Simulation summary

| Compound | Symmetry | Method | CBM effective mass [m0] |
|---|---|---|---|
| HgCd5Te6 | P3m1 | LAK | 0.08 |